[HSE06+D3] As₂S₃ in #2: ΔH_f = -0.14 eV/atom [measured: As2S3 (orpiment, P21/c): formation enthalpy = -22.156 kcal/mol, or -0.19216 eV/atom (298 K)]
[r²SCAN] SrCaMgP2 in Cmc21: ΔH_f = -1.27 eV/atom
[optB86b-vdW] CaSb4Te7 in P-3m1: ΔH_f = -0.36 eV/atom
[r²SCAN] Na₂UTiO₆ in #14: ΔH_f = -2.95 eV/atom